Calculated properties

AlB2P2As (I-4m2), -1.5% biaxial strain in the (100) plane | DFT-PBEsol | strain energy per atom 6.569 meV atom⁻¹ | direction-averaged in-plane stress σ_ip (positive for tension) -4.719 GPa
Ba2BeN2 (I4/mmm), +1.5% strain along the [100] axis, no transverse cell relaxation | MACE-MPA-0 (machine-learned potential) | strain energy per atom 1.200 meV atom⁻¹ | axial stress under uniaxial loading (tensile positive) 1.214 GPa
SnSi7 (P-4m2), +0.5% biaxial strain in the (001) plane | rVV10 | strain energy per atom 0.466 meV atom⁻¹ | direction-averaged in-plane stress σ_ip (positive for tension) 0.709 GPa
tantalum monophosphide (I41md), ε_[001] = -2.4%, uniaxial | HISS+SOC | strain energy per atom 6.909 meV atom⁻¹ | axial stress under uniaxial loading (tensile positive) -6.130 GPa
ZnMoO4 (P2/c), +1.5% uniaxial strain along [001] | r2SCAN+D3(BJ)-ATM | strain energy per atom 1.507 meV atom⁻¹ | axial stress under uniaxial loading (tensile positive) 2.990 GPa
ScIn3GaN5 (R3m), -2.25% biaxial strain in the (0001) plane | DFT-r2SCAN | strain energy per atom 13.98 meV atom⁻¹ | direction-averaged in-plane stress σ_ip (positive for tension) -7.048 GPa
dicalcium stannate (Pbam), biaxially strained by +1.5% in the (001) plane | PET-MAD-S 1.6 (machine-learned potential) | strain energy per atom 4.591 meV atom⁻¹ | direction-averaged in-plane stress σ_ip (positive for tension) 3.699 GPa
Au2Ba4OS7Sr (Cm), biaxially strained by +3% in the (100) plane | DFT-r2SCAN | strain energy per atom 6.331 meV atom⁻¹ | direction-averaged in-plane stress σ_ip (positive for tension) 1.171 GPa